Simulation summary

When wurtzite CdSe (-1.5% axial strain in the [0001] direction) is calculated with MACE-MPA-0 (machine-learned potential), the strain energy is 1.152 meV per atom and the uniaxial stress (tension positive) is -0.807 GPa.

We ran Tersoff (force field) on ordered Si₀.₅Ge₀.₅ (Cm) (-1.5% axial strain in the [100] direction) and found that its strain energy is 2.117 meV per atom and its uniaxial stress (tension positive) is -2.106 GPa.